Simulation summary

Within HSE06 on r²SCAN geometries, N on P's site at the P core of the 30° Shockley partial in InP in F-43m (Burgers vector 1/6⟨112⟩, line along ⟨110⟩, glide plane (111), core structure: glide set, with its core atoms paired along the line, one defect per 16.7 Å of line) (remark: the same calculation in r2SCAN missed its lab check in Si) is found to have a dislocation binding energy for a Fermi level 0.55 eV above the valence band maximum, positive if attractive of 0.52 eV and a dislocation binding energy for a Fermi level 1.29 eV above the valence band maximum, positive if attractive of 0.53 eV. Cobalt diffusion by exchange with a vacancy in AlSc in Pm-3m, cubic (Al-substitutional, in a pair with V_Al, rich limits at Δμi = 0 or zero vacancy formation energy, whichever is reached first, without other compounds) was studied in DFT (r2SCAN) (remark: this method missed its lab check; the whole cell distorts, so it may depend on the cell's size; an upper bound; diffusion in real samples may be far faster), where its activation energy for diffusion including vacancy formation in the scandium-rich limit equals 3.29 eV and its activation energy for diffusion including vacancy formation in the aluminum-rich limit equals 4.28 eV. Mo5Si3 in I4/mcm (W5Si3-type structure, in tension along [001], other stresses relaxed) was studied in DFT (r2SCAN) (remark: past the first instability in r2SCAN), where its transverse strain ε⊥ orthogonal to [100] and the load under an applied tensile strain of 25% equals -4.8 %, its transverse strain ε⊥ orthogonal to [100] and the load under an applied tensile strain of 27.5% equals -5.1 %, its transverse strain ε⊥ orthogonal to [100] and the load under an applied tensile strain of 30% equals -5.4 %, its transverse strain ε⊥ orthogonal to [100] and the load under an applied tensile strain of 32.5% equals -5.7 %, its transverse strain ε⊥ orthogonal to [100] and the load under an applied tensile strain of 35% equals -6.0 % and its transverse strain ε⊥ orthogonal to [100] and the load under an applied tensile strain of 37.5% equals -6.3 %. Within hybrid DFT (HSE06), Pt on Hf's site in HfZrO4 in Cmmm is found to have a nearest-neighbour Pt–O distance, charge state +2 of 1.94 Å, an off-centre displacement of the Pt atom at charge +2 of 0.00 Å, a nearest-neighbour Pt–O distance, charge state +1 of 1.95 Å, an off-centre displacement of the Pt atom at charge +1 of 0.00 Å, a nearest-neighbour Pt–O distance, charge state 0 of 2.02 Å and an off-centre displacement of the Pt atom at charge 0 of 0.00 Å. interfacial Ge in the Ru(0001)/bcc-Ta(110) coincidence-lattice supercell (substitutional solute on the most compressed Ru site, one solute atom per 0.76 nm² of interface, 6:5 surface-cell coincidence, in-plane rotation of 19.5°, in-plane strains of 0.2% and -1.8% in Ta) was studied in DFT (r2SCAN) (remark: not checked against measurements; an idealized interface, with no sites tried inside the Ta), where its segregation energy relative to a substitutional site in bulk Ru (negative = favorable segregation) equals -0.06 eV. Within hybrid DFT (HSE06), the Si_2Ge≡Ge• dangling bond with added Cl, near the SiO2/relaxed Si0.5Ge0.5(001) interface (depth in Si0.5Ge0.5 = 1.4 Å, relative to interface 1) (remark: one site in one model; shallow levels aren't counted; a lower structure may be missing) is found to have a stable charge from the valence band maximum to the conduction band minimum of Si0.5Ge0.5 of 0.00 e. Within DFT (r2SCAN), C on O's site next to Mg on Hf's site in HfO2 in Pca21 (charge +1, at a 3-fold site of O, C1 symmetry, local vibrational mode: the 2nd highest of 2, an asymmetric O-C-O stretch) (remark: its lab check passed, but had no case like this) is found to have a ν_harm of 883 cm-1, a harmonic frequency with ¹³C substituted for ¹²C at the defect C atom of 862 cm-1 and a harmonic vibrational frequency with ¹⁸O substituted for ¹⁶O at an O site 1.42 Å from the defect C atom of 872 cm-1. Within optB88-vdW//rev-vdW-DF2, the reaction Al(N(CH3)2)3* → Al(N(CH3)2)2* + N(CH3)2* on Al-terminated RuAl(100) precovered with 3.1 N(CH3)2 per nm² (periodic surface cell of 1.61 square nanometres) (remark: the same calculation in rev-vdW-DF2 missed its lab check on clean surfaces' barriers; the layer rearranges into a higher form than its reference, and a lower one may exist; the search may have missed a lower arrangement of the layer; any barrier to entering the layer is left out) is found to have a transition-state energy relative to the gas-phase reactant of -1.65 eV. An ordered alloy with Be substituting for 1 of 16 Mo atoms in Mo in Im-3m, cubic (neutral Mo15Be supercell, space group Pm-3m, uniaxial tension along [100], transverse stresses relaxed) was studied in DFT (r2SCAN), where its ΔV/V0 at 13.8% tensile strain equals 4.8 % and its ΔV/V0 at 15% tensile strain equals 4.7 %. Within PBEsol (partly with r²SCAN force constants) + T-matrix and Boltzmann transport, cobalt incorporated on the indium sublattice in GaInZnO4 in R3m, rhombohedral (ordered structure, charge state +1, 1 unpaired electron, free-carrier scattering neglected, defect concentration 1 × 10²⁰ cm⁻³) (remark: the same calculation in r2SCAN missed its lab check on dopants that give free carriers; leaves out scattering by the defect's spin or reorientation; the change in the bonds probably reaches beyond the atoms calculated; the real, disordered material conducts heat much less well; sensitive to a small gap between the defect's levels) is found to have an average inverse relaxation time for phonon-defect scattering at 0.5 THz (mass term only) of 0.0041 ns⁻¹, an average inverse relaxation time for phonon-defect scattering at 1 THz (mass term only) of 0.063 ns⁻¹, an average inverse relaxation time for phonon-defect scattering at 1.5 THz (mass term only) of 0.32 ns⁻¹, an average inverse relaxation time for phonon-defect scattering at 2 THz (mass term only) of 0.75 ns⁻¹, an average inverse relaxation time for phonon-defect scattering at 3 THz (mass term only) of 11 ns⁻¹ and an average inverse relaxation time for phonon-defect scattering at 4 THz (mass term only) of 16 ns⁻¹. Within DFT (PBEsol), Ti substituting for Si at the coincidence interface of Si-terminated CoSi2(111) with Ti(0001) (0.86 nm² of interface per solute atom, supercell with 7:12 surface cells, rotation angle 10.9°, in-plane strains in Ti of -2.2% and -2.2%) (remark: the same calculation in r2SCAN missed its lab check; an idealized interface, with no sites tried inside the Ti; the partner has distorted; the fracture surfaces are metastable; the interface was relaxed in a higher electronic state; the conductor would break within itself first) is found to have a Rice-Wang change in work of separation per solute atom, solute on the CoSi2 fracture surface (negative if embrittling) of 0.13 eV. Within PBEsol on r²SCAN geometries, magnesium incorporated on the aluminum sublattice in AlV2C in P63/mmc, hexagonal (remark: not checked against measurements) is found to have a heat of solution of magnesium (references: bulk Mg and bulk Al) of 1.15 eV.